DFT results

Within PET-OMat-S (machine-learned potential), PtAu2 (space group Cmcm, orthorhombic) is found to have a formation energy of 0.02 eV/atom.

Within SCAN, MnFePt (space group Cm, monoclinic) (remark: doubtful: it includes the strain energy of another functional's geometry) is found to have a formation energy of -0.16 eV/atom.

Li2IrFeO4 (space group R-3m, rhombohedral) was studied in GGA-PBEsol (remark: doubtful: it includes the strain energy of another functional's geometry), where its formation energy equals -1.29 eV/atom.

In2AlBP4 (space group Cm, monoclinic) was studied in r²SCAN, where its formation energy equals -0.22 eV/atom.

Pt2Bi3 (space group P6_3/mmc, hexagonal) was studied in GGA-PBE (remark: doubtful: it includes the strain energy of another functional's geometry), where its formation energy equals -0.21 eV/atom.

Within RPBE, alpha-Ge3N4 (remark: doubtful: it includes the strain energy of another functional's geometry) is found to have a formation energy of 0.14 eV/atom. In the lab, Ge3N4 (phase not stated) shows a formation enthalpy of -15.7 kcal/mol (298 K).

Within GGA-PBE, NbW2MoS8 (space group Pmm2, orthorhombic) (remark: doubtful: it includes the strain energy of another functional's geometry) is found to have a formation energy of -1.03 eV/atom.

Au2Cu2InAl (space group P-6m2, hexagonal) was studied in LDA (remark: doubtful: it includes the strain energy of another functional's geometry), where its formation energy equals -0.09 eV/atom.

Within PET-OMat-S (machine-learned potential), Fe2PtNi9 (space group P4/mmm) is found to have a formation energy of -0.08 eV/atom.

TaNb2VO10 (space group Pm, monoclinic) was studied in LAK (remark: doubtful: it includes the strain energy of another functional's geometry), where its formation energy equals -2.89 eV/atom.

Nb4BPS2 (space group P-3m1, trigonal) was studied in GGA-PBE, where its formation energy equals -0.83 eV/atom.

Within GGA-PBE, Sr4ScNbSe8 (space group C2/m) is found to have a formation energy of -1.52 eV/atom.

MnCoPd6 (space group P4/mmm) was studied in MACE-MPA-0 (machine-learned potential), where its formation energy equals -0.10 eV/atom.

Within GGA-PBE, Ba2SiVS6 (space group P-3m1, trigonal) (remark: doubtful: it includes the strain energy of another functional's geometry) is found to have a formation energy of -1.28 eV/atom.

Within PET-OMat-S (machine-learned potential), ZrSi2CGe2 (space group P3m1) is found to have a formation energy of 0.15 eV/atom.

HfSnSe4 (space group P2/m, monoclinic) was studied in PET-OMat-S (machine-learned potential) (remark: doubtful: it includes the strain energy of another functional's geometry), where its formation energy equals -0.78 eV/atom.